Simulation summary

Task: estimate the PBEsol result for C incorporated on the N sublattice (CN) (next to 3 Hf and 3 Nb) in HfNbN$_{2}$ [P-6m2] (1 in every 24 substituted).
Answer: energy of substitution 1.50 eV

Q: What does LDA give for a (100)-oriented AgSnBi surface [I4mm] (8.4 Å thin film) (remark: doubtful)?
A: The DOS within ~0.2 eV of E$_{F}$ is 0.446 states/eV per atom.

Q: What does r2SCAN give for Cd incorporated on the Al sublattice (CdAl) in Cu$_{2}$ZnAlSe$_{4}$ [I-42m] (1 in every 4 substituted)?
A: The energy of substitution is 1.65 eV.

Task: estimate the HSE06 result for Sc$_{4}$Sb$_{2}$PS [Cmmm].
Answer: E$_{f}$ -1.41 eV/atom

Task: estimate the PBEsol result for LuIn$_{8}$As$_{9}$ [R3m] (far configuration).
Answer: pair interaction energy E$_{int}$ (negative values indicate attraction) -0.045 eV

Q: What does r2SCAN+D3(BJ) give for a (001)-oriented HfTaAg surface [P4/nmm] (9.6 Å thin film)?
A: The workfunction is 4.21 eV.

Task: estimate the PBEsol+DMFT result for Ta substituting for Ti in Ti2Co3Ni [R-3m] (1 in 8).
Answer: maximum long-time d-shell magnetic moment in the paramagnetic phase 0.338 μB and instantaneous d-shell moment (maximum over sites) 1.641 μB

Task: estimate the HSE06 result for the (110) surface of Cs2AgRhF6 [Fm-3m] (6.2 Å film).
Answer: calculated direct band gap 3.155 eV

Task: estimate the PBEsol result for a neutral vacant Ga site (VGa) (site 3 of 4) in Ga$_{9}$NAs$_{8}$ [P31m] (pure-element reservoirs, 36-atom supercell) (remark: doubtful).
Answer: defect formation enthalpy ΔH$_{f}$ 3.03 eV

Task: estimate the SevenNet-0 (machine-learned potential) result for Si incorporated on the C sublattice (SiC) in YRhBC [P4/nmm] (1 in every 8 substituted).
Answer: energy of substitution 0.31 eV

Q: What does r2SCAN give for ZrTi6N7 [I4/mmm]?
A: The E$_{f}$ is -1.91 eV/atom.

Task: estimate the r2SCAN result for a neutral Ba interstitial (Ba$_{\mathrm{i}}$) in Ba$_{3}$NiN$_{2}$O [P4/mmm] (supercell of 28 atoms).
Answer: displacement d$_{max}$ of the most displaced host atom 1.315 Å

Q: What does PBEsol give for Pt incorporated on the Pd sublattice (PtPd) in PdCo$_{3}$SiGe$_{3}$ [Cm] (1 in every 4 substituted)?
A: The DOS within ~0.4 eV of E$_{F}$ is 0.566 states/eV per atom.

Q: What does MS-PBEl give for a (100)-oriented V$_{5}$Cr surface [Cmmm] (10.4 Å thin film)?
A: The workfunction is 4.58 eV.

Q: What does r2SCAN+rVV10 give for the (001) surface of Nb2Ni7 [C2/m] (5.9 Å film) (remark: doubtful)?
A: The DOS within ~0.2 eV of E$_{F}$ is 1.040 states/eV per atom.

Q: What does r2SCAN give for a neutral vacant N site (VN) (site 5 of 6) in Zr$_{4}$TiNbN$_{6}$ [P3m1] (supercell of 48 atoms)?
A: The DOS within ~0.4 eV of E$_{F}$ is 0.365 states/eV per atom.

Task: estimate the TM result for Li incorporated on the Mg sublattice (LiMg) in MgRuIrGe [F-43m] (1 in every 8 substituted).
Answer: DOS within ~0.4 eV of E$_{F}$ 0.505 states/eV per atom

Task: estimate the HSEsol result for B substituting for C in CdC2O4 [P21/c] (1 in 8).
Answer: calculated maximum gap around the Fermi energy 2.307 eV, calculated highest occupied to lowest unoccupied eigenvalue gap 2.307 eV, total spin moment per cell 1 μB and maximum atom-resolved spin moment 0.125 μB

Q: What does r2SCAN give for Hf$_{2}$Zr$_{4}$PtAu$_{3}$Ni$_{2}$Al$_{6}$ [Cm]?
A: The E$_{f}$ is -0.78 eV/atom.

Q: What does WC give for MgHgTeSe [Pm]?
A: The calculated VBM–CBM gap is 0.74 eV.

Task: estimate the HISS result for the (010) surface of CuNbO3 [P-1] (18.0 Å film).
Answer: electron affinity 3.73 eV

Task: estimate the r2SCAN result for neutral Co on the Pd site (CoPd) in Zr$_{4}$CoPd [P4/mcc] (supercell of 24 atoms).
Answer: mean radial shift ⟨Δr⟩ of the defect's first neighbours (negative if inward) -0.068 Å and displacement d$_{max}$ of the most displaced host atom 0.083 Å

Task: estimate the PET-MAD-S 1.6 (machine-learned potential) result for a (001)-oriented K$_{2}$CdGeSe$_{4}$ surface [I-42m] (13.6 Å thin film).
Answer: surface energy σ 0.73 J m-2

Task: estimate the MS-PBEl result for the (001) surface of Ta5NbW6 [Immm] (20.4 Å film) (remark: doubtful: it includes the strain energy of another functional's geometry).
Answer: surface energy σ 3.08 J m-2

Q: What does r2SCAN give for Ca$_{2}$LaAu$_{2}$ [P4/mbm] (remark: doubtful)?
A: The DOS within ~0.2 eV of E$_{F}$ is 0.639 states/eV per atom.

Q: What does LDA give for Pb incorporated on the Ga sublattice (PbGa) (site 3 of 8) in Ga$_{8}$Te$_{4}$Se$_{3}$S [P1] (1 in every 16 substituted) (remark: doubtful: the moment doesn't fit the electron count, so bands are partly filled on this k-mesh)?
A: The total spin moment per cell is 0.556 μB and the maximum atom-resolved spin moment is 0.146 μB.

Q: What does optB88-vdW give for Bi incorporated on the Nb sublattice (BiNb) in Rb$_{2}$NbCl$_{6}$ [Fm-3m] (1 in every 4 substituted) (remark: doubtful: it includes the strain energy of another functional's geometry)?
A: The energy of substitution is 1.43 eV.

Q: What does PBEsol give for MnAlF$_{5}$ [Cmcm]?
A: The calculated maximum gap around the Fermi energy is 2.366 eV and the calculated highest occupied to lowest unoccupied eigenvalue gap is 2.366 eV.

Q: What does PBEsol give for a neutral K vacancy (site 2 of 2) in K2SnTeO6 [R3] (40-atom cell)?
A: The calculated maximum gap around the Fermi energy is 2.617 eV and the calculated highest occupied to lowest unoccupied eigenvalue gap is 0.000 eV.

Task: estimate the r2SCAN+rVV10+SOC result for Bi incorporated on the Sb sublattice (BiSb) in Ag$_{3}$SbSe$_{3}$ [R-3] (1 in every 4 substituted) (remark: doubtful: it includes the strain energy of another functional's geometry).
Answer: energy of substitution -0.24 eV

Task: estimate the DSH result for a neutral O interstitial (O$_{\mathrm{i}}$) in Cs$_{3}$SO$_{4}$F [P-43m] (supercell of 36 atoms) (remark: doubtful: differences from other cells or methods may come from unequal k-meshes, smearings or other settings).
Answer: maximum atom-resolved spin moment 1.809 μB

Q: What does r2SCAN give for a (11-20)-oriented Co$_{2}$Pd$_{2}$Ni$_{3}$ surface [R3m] (3.9 Å thin film)?
A: The surface energy σ is 2.00 J m-2.